* Si(110), with one F on each top Si atom, etch step (*Si)(*SiF)SiF2 + HF(g) → (*SiF)SiF3 + *SiH (HF breaking the Si-Si back bond; once the site has reacted with 1 F2), 1.25 nm² cell: HSE06-D3(BJ)//r2SCAN+rVV10 (remark: not checked against measurements) adsorption energy before reaction (negative if bound) -0.22 eV, reaction energy (from the separated reactants to the product) -1.84 eV
* α-cristobalite SiO2(101) with 4.9 F per nm², etch step (*O)SiF3 + H2O(g) → *OH + SiF3(OH)(g) (H2O breaking the last Si-O back bond; once the site has reacted with 2 HF), 1.63 nm² cell: rev-vdW-DF2//r2SCAN+rVV10 (remark: not checked against measurements) adsorption energy before reaction (negative if bound) -0.52 eV, reaction energy (from the separated reactants to the separated products) 0.18 eV, reaction energy (from the separated reactants to the separated products, at the best site found) 0.12 eV, reaction energy (from the separated reactants to the adsorbed products, before desorption) -0.38 eV, desorption energy of the gaseous product 0.55 eV
* hydrogen-covered silicon (001) 2×1 surface, reaction SnCl4(g) + H* → SnCl3* + HCl(g) (exchange with a surface group; the two bonds swap partners) at a surface Ge atom next to Si, surface supercell of 2.36 nm²: RPBE//r2SCAN+rVV10 (remark: not checked against measurements) adsorption energy before reaction (negative if bound) 0.40 eV, reaction energy (from the separated reactants to the separated products) 0.00 eV, reaction energy (from the separated reactants to the adsorbed products, before desorption) 0.10 eV, desorption energy of the gaseous product -0.10 eV
* Si3N4 (amorphous, surface NH2: 4.3 nm⁻², surface NH: 4.3 nm⁻²), etch step (*N)2SiF2 + H2O(g) → (*N)SiF2(OH) + *NH (H2O breaking the Si-N back bond; once the site has reacted with 1 HF), fourfold-coordinated Si, initially 1.59/1.61 Å from its F neighbors and 1.73/1.75 Å from its N neighbors, 1.73 Å bond dissociates, 1.16 nm² simulation cell: rev-vdW-DF2//r2SCAN+rVV10 (remark: not checked against measurements; one patch of a glass that a learned potential made; one site of one small amorphous model; the surface is metastable, as it has a lower form) adsorption energy before reaction (negative if bound) -0.43 eV, reaction energy (from the separated reactants to the product, at the best site found) -1.02 eV
* hydrogen-terminated 4H-SiC (000-1) with bilayer-height steps, reaction SiH4(g) + H* → SiH3* + H2(g) (exchange with a surface group; the molecule's Si atom gives one of its own H atoms to the leaving group, and takes the surface's) at a surface Si atom at a step's edge, surface supercell of 2.62 nm²: ωB97M-V//r2SCAN+rVV10 (remark: not checked against measurements) adsorption energy before reaction (negative if bound) -0.26 eV, reaction energy (from the separated reactants to the separated products) 0.26 eV, reaction energy (from the separated reactants to the adsorbed products, before desorption) 0.23 eV, desorption energy of the gaseous product 0.03 eV
* hydroxylated m-HfO2(-111), OH_t = 2.3 nm⁻² and OH_br = 2.3 nm⁻² (t = terminal, br = bridging), reaction O-H* + Mo(NtBu)2(NMe2)2 → O-Mo(NtBu)2(NMe2)* + HNMe2 (first ligand exchange), surface supercell of 1.31 nm²: ωB97M-V//r2SCAN+rVV10 (remark: not checked against measurements) adsorption energy before reaction (negative if bound) -2.45 eV, reaction energy (from the separated reactants to the separated products) -1.56 eV, reaction energy (from the separated reactants to the separated products, at the best site found) -2.83 eV, reaction energy (from the separated reactants to the adsorbed products, before desorption) -2.62 eV, desorption energy of the gaseous product 1.05 eV
* clean (001) surface of germanium with 2×1 periodicity, reaction PH3(g) → PH2* + H* (dissociative adsorption) at the two atoms of one dimer (bare Ge and bare Ge), surface supercell of 2.56 nm²: rev-vdW-DF2//r2SCAN+rVV10 (remark: not checked against measurements) adsorption energy before reaction (negative if bound) -0.83 eV, reaction energy (from the separated reactants to the product) -1.20 eV